Simulation summary

Sr,W co-doped antipolar orthorhombic Pbca Hf₀.₅Zr₀.₅O₂ with 3.12% Sr and 3.12% W on the cation sites, zero pressure, one Hf₁₅Zr₁₅SrWO₆₄ SQS
functional: r²SCAN+rVV10
effective coordination number of Sr: 6.8
mean bond length of Sr: 2.390 Å
effective coordination number of Hf: 6.8
mean bond length of Hf: 2.135 Å
effective coordination number of Zr: 6.7
mean bond length of Zr: 2.146 Å